{"compound": "KGd(CO3)2(0 0 1) surface", "space_group": "C2/c", "method": "DFT-r2SCAN", "VBM depth below vacuum [eV]": 6.62}
{"compound": "LaSbS3(0 0 1) surface", "space_group": "P21/c", "method": "DFT-r2SCAN", "VBM depth below vacuum [eV]": 5.89}
{"compound": "Ge2SiAs3(2 0 -1) surface", "space_group": "C2/m", "method": "r2SCAN+rVV10", "VBM depth below vacuum [eV]": 5.26}
{"compound": "YAsS(1 0 0) surface", "space_group": "Pnma", "method": "r2SCAN+rVV10", "VBM depth below vacuum [eV]": 5.36}
{"compound": "MgHgZn2S4(1 0 2) surface", "space_group": "I-42m", "method": "r2SCAN+rVV10", "VBM depth below vacuum [eV]": 6.33}
{"compound": "Sr2(O2)F2(0 0 1) surface", "space_group": "C2/m", "method": "r2SCAN+rVV10", "VBM depth below vacuum [eV]": 4.92}
{"compound": "Al3BC", "space_group": "P63cm", "system": "(11-20) surface", "method": "DFT-r2SCAN", "VBM depth below vacuum [eV]": 3.83}
{"compound": "BiInS2(0001) surface", "space_group": "R-3m", "method": "r2SCAN+rVV10", "VBM depth below vacuum [eV]": 4.64}
{"compound": "antifluorite Mg2Si(1 1 1) surface", "method": "DFT-r2SCAN", "VBM depth below vacuum [eV]": 3.36}
{"compound": "La3Mn2Sb3O14(01-12) surface", "space_group": "R-3m", "method": "r2SCAN+U", "VBM depth below vacuum [eV]": 3.67}
{"compound": "GaSb3O6(0 1 0) surface", "space_group": "Cmc21", "method": "DFT-r2SCAN", "VBM depth below vacuum [eV]": 6.36}
{"compound": "CaMg2Sb2(10-11) surface", "space_group": "P-3m1", "method": "DFT-r2SCAN", "VBM depth below vacuum [eV]": 4.04}